Tl5PbBi2 [Pbam] by r2SCAN+rVV10 => ΔHf 0.0 eV per atom
Zr5Al3N [P63/mcm] by r²SCAN => ΔHf -0.8 eV per atom
LaY3S6 [P21/m] by r2SCAN+rVV10 => ΔHf -2.5 eV per atom
Ba2Bi2Te5 [P-3m1] by vdW-DF-cx => ΔHf -0.9 eV per atom
Sb8Te9 [R-3m] by r²SCAN => ΔHf -0.1 eV per atom
In2PbSe [I-42d] by r2SCAN+rVV10 => ΔHf -0.2 eV per atom
SrCu4As2 [R-3m] by r²SCAN => ΔHf -0.4 eV per atom
Hf5Ge2Sb2 [Cmce] by r²SCAN => ΔHf -0.7 eV per atom
Sr2TaN3 [C2/c] by r²SCAN => ΔHf -1.4 eV per atom
Cu2ZnSiTe4 [I-4] by r²SCAN => ΔHf -0.2 eV per atom
Rb2TiTeO6 [R3] by r2SCAN+rVV10 => ΔHf -2.1 eV per atom
scheelite strontium tungsten oxide by HSE06 => ΔHf -2.7 eV per atom [experiment: formation enthalpy -1635 kJ/mol, or -2.8243 eV/atom (298 K)]
ordered ZnTe0.125Se0.875 [F-43m] by r²SCAN => ΔHf -0.8 eV per atom
AgScSeS [P3m1] by r²SCAN => ΔHf -1.3 eV per atom
Sr2GaN [Pnma] by r²SCAN => ΔHf -0.6 eV per atom
Fe2Co2Al [R-3m] by r²SCAN => ΔHf -0.3 eV per atom
Y6Ga2Al [Pnma] by r²SCAN => ΔHf -0.4 eV per atom
Ti3Nb3Sn2 [R32], no spin by r²SCAN => ΔHf -0.3 eV per atom
Ti2VTe4 [C2/m] by r2SCAN+rVV10 => ΔHf -0.8 eV per atom
GdCdSn [P-62m] by r²SCAN => ΔHf -0.5 eV per atom
potassium tetraperoxotantalate(V) (K3Ta(O2)4) [I-42m] by r²SCAN => ΔHf -1.6 eV per atom
Cu2HgGeSeS3 [Cm] by r2SCAN+rVV10 => ΔHf -0.4 eV per atom
Ca6TiO8 [Fm-3m] by HSE06 => ΔHf -3.1 eV per atom
perovskite strontium ferrate(IV) by r²SCAN => ΔHf -2.3 eV per atom